Calculated properties

compound & space group & method & result \\
\hline
Cu3Ga(0001) surface & P6_3/mmc & r²SCAN+rVV10 & surface energy 1.57 J/m² \\
MgGeV2O8 & C2/m & hybrid DFT (HSE06) & computed band gap 4.65 eV \\